At the DFT (r2SCAN) level, MgZrNi$_{4}$ (F$\bar{4}$3m) (remark: without LO-TO splitting) shows a top optical phonon of 352 cm-1.